Simulation summary

compound  space group  method  Cu-site Vzz [×10²¹ V/m²]  η of the EFG at Cu  magnitude of the Cu quadrupole coupling constant [MHz]  highest NQR transition frequency for Cu [MHz]  Cl-site Vzz [×10²¹ V/m²]  η of the EFG at Cl
C4H16Cl2CuN4O8  P-1, No. 2  r2SCAN+U+rVV10  -7.57  0.20  40.3  20.3  1.03  0.22